First-principles data

When Al₃₅As₁₈CrP₁₈ [Pm, no. 6] is calculated with r2SCANh, the theoretical density is 3.10 g/cc and the energy above the convex hull of competing phases is 27 meV/atom. We ran r2SCAN+rVV10 on GaNa₃Se₃ [P2₁/c, no. 14] and found that its atomic volume is 24.8 Å3/atom. We ran r2SCAN+rVV10 on a neutral Mg vacancy in Mg3In2Se6 [R-3m] and found that its total magnetic moment difference (cell with one vacancy minus perfect cell) is 0.00 Bohr magnetons. We ran r2SCAN meta-GGA on Cd₂Cu₁₀Hg₃S₂₀Sn₅ [C2, no. 5] and found that its E_f is -0.44 eV/atom. When CsF₆HHg [Cm, no. 8] is calculated with r2SCAN meta-GGA, the theoretical density is 5.05 g/cc, the energy above the convex hull of competing phases is -16 meV/atom and the cohesion energy is 2.68 eV/atom. When AlGa₃Mn₃Ni₉ [Pm3̄m, no. 221] is calculated with r2SCAN meta-GGA, the site magnetic moment (max.) is 3.66 Bohr magnetons, the magnetic polarization J is 0.94 T, the magnitude of the spin polarization at the Fermi level is 42 % and the energy advantage of parallel spin alignment over the best alternative arrangement is 24 meV per magnetic atom. When a (101̄1)-oriented surface of IrNi₃Sc₂ [R3̄m, no. 166] (no spin) is calculated with r2SCAN meta-GGA, the WF is 3.35 eV. When the (100) surface of Fe2Al3Si [Fd-3m] is calculated with r2SCAN meta-GGA, the surface energy per unit area is 1.69 J/m². When Pr2Ir3Al [P63/mmc] is calculated with r2SCAN meta-GGA, the atomic volume is 18.9 Å3/atom. We ran HSE06 hybrid DFT on AsSe₃Tl [P2₁, no. 4] and found that its calculated band gap E_g is 1.53 eV. We ran r2SCAN meta-GGA on a (010)-oriented surface of AlNTi₃ [Cmcm, no. 63] and found that its WF is 4.01 eV. We ran r2SCAN meta-GGA on Cu₄P₁₀Zn [R3m, no. 160] and found that its theoretical density is 3.72 g/cc, its energy above the convex hull of competing phases is 55 meV/atom and its cohesion energy is 3.55 eV/atom. When RbRu₂S₂ [I4/mmm, no. 139] is calculated with r2SCAN meta-GGA, the calculated band gap E_g is 0.00 eV. When O₆SbTiY [P312, no. 149] is calculated with r2SCAN meta-GGA, the atomic volume is 12.5 Å3/atom. When Heusler Co₂GaMn [Fm3̄m, no. 225] is calculated with r2SCAN meta-GGA, the theoretical density is 8.80 g/cc, the cohesion energy is 4.10 eV/atom and the DOS at E_F is 0.596 per eV per atom. We ran derived from a search for surface states (r2SCAN+rVV10) on Al₄CdSSb₄ [R3m, no. 160] (remark: may differ on a face or cut of like energy) and found that its surface-to-bulk band gap ratio (semilocal DFT) is 100 %.